{"formula": "AlGeNi2", "sg": "P4/mmm, #123", "xc": "DFT-HSE06", "remark": "doubtful: the cell and its end members may not have kept one structure", "ΔH_mix relative to NiAl (Pm-3m) and NiGe (Pm-3m) [meV per atom]": -47.59}